Calculated properties

Calculations on an Ag₃InSn₂(010) slab in No. 63 (4.3 Å film) with LDA (remark: doubtful: it includes the strain energy of another functional's geometry) yield a γ_surf of 0.79 J/m².

Calculations on a LaZn₄(110) slab in No. 63 (5.3 Å film) with r²SCAN yield a γ_surf of 1.02 J/m².